compound & case & theory & remark & infrared intensity per cell for polarization perpendicular to the surface [km/mol] \\
\hline
Si(100)-(2×1), with one NH2 and one H on each dimer, and every NH2 on the same side of the row & band of the rock of NH2 bonded to Si (4 modes per cell), 1.2 nm² cell & GGA-PBEsol & not checked against measurements & 0.1 \\